Simulation summary

the transition state of the gas-phase ligand exchange MoBr4 + Al(CH3)3 → Mo(CH3)Br3 + Al(CH3)2Br (triplet path, step 2 of 2) was studied in ωB97X-V, where its r(Al–Br) for the bond made in the reaction equals 2.38 Å and its MBO(Al–Br) for the bond formed during the reaction equals 0.70.